1. KNa4Ca4V4O16F [#82]: DFT-r2SCAN shear modulus 31 GPa, Young's modulus 79 GPa
2. La3Th [#221]: DFT-r2SCAN shear modulus 16 GPa, Young's modulus 40 GPa
3. Ag2Sn2Ge3P6 [#121]: DFT-r2SCAN shear modulus 32 GPa, Young's modulus 81 GPa
4. La3TaO7 [Pnma]: DFT-r2SCAN shear modulus 63 GPa, Young's modulus 159 GPa